Q: What does AM05 give for Rh5Au intermetallic [#123] (remark: doubtful: it includes the strain energy of another functional's geometry)?
A: The E_f is 0.08 eV atom⁻¹.

Q: What does r2SCAN meta-GGA give for CaSi4O4 [#141]?
A: The theoretical band gap is 1.11 eV.

Q: What does r²SCAN+D3(BJ) give for HfTe2 (hafnium telluride) [#186] ((0001) in-plane biaxial strain of -1.6%)?
A: The lattice parameter a is 3.906 Å, the lattice parameter c is 13.84 Å, the density ρ is 7.878 g cm⁻³, the mean nearest-neighbor separation is 2.866 Å, the shortest Hf–neighbor distance in the first coordination shell is 2.864 Å and the distance from Hf to its farthest first-shell neighbor is 2.869 Å.

Task: estimate the r2SCAN meta-GGA result for Pb2ZrO6 [P-3m1].
Answer: hole effective mass mh* harmonically averaged over directions 2.111 m_e

Task: estimate the DD-PBE0 result for Ag2SbOF5 [#44].
Answer: theoretical min. direct gap 5.426 eV

Q: What does mBJ give for BaZrHf2O7 (barium zirconium hafnium oxide) [#5] (remark: doubtful)?
A: The effective mass of electrons is 1.94 m_e.

Q: What does GGA-PBEsol give for Sc2InN (scandium indium nitride) [#166]?
A: The near-Fermi-level density of states (DOS, window half-width ≈ 0.2 eV) is 0.522 states/eV per atom and the average electron speed at the Fermi level is 4.438 10⁵ m/s.

Q: What does r2SCAN meta-GGA give for Ga4AlP2As3 [#44] ((010) in-plane biaxial strain of -1.2%)?
A: The distance from Ga to its farthest first-shell neighbor is 2.432 Å and the strain perpendicular to the (010) plane is 0.670 %.

Task: estimate the GGA-PBEsol result for YFe2C6 (yttrium iron carbide) [#162] (remark: doubtful: the cell's symmetry or starting geometry may have kept it from a lower structure).
Answer: density ρ 4.178 g cm⁻³, mean nearest-neighbor separation 1.658 Å, lattice parameter a 5.973 Å, lattice parameter c 3.508 Å and ⟨dNN⟩ (C site, 2-fold coordination) 1.632 Å

Q: What does DD-RSH-CAM give for C5H5NO3S [#14] (at a pressure of 4 GPa)?
A: The theoretical band gap is 5.60 eV.

Task: estimate the PBEsol+DMFT result for InTi4NiSe8 (indium titanium nickel selenide) [#216] (using the InCr4NiSe8 cell parameters).
Answer: largest persistent d-electron local moment in the paramagnet 0.361 μ_B, largest instantaneous d-shell moment m_inst 1.573 μ_B and quasiparticle mass enhancement 1.409

Q: What does PET-OMat-S (machine-learned potential) give for K2InH5 (potassium indium hydride) [#123] (remark: without LO-TO splitting)?
A: The highest Γ-point phonon frequency is 1324 1/cm.